Calculated properties

PBEsol run on LaScInBiO6 (space group Pm) finished: hole conductivity effective mass (directional harmonic mean) = 2.087 m_e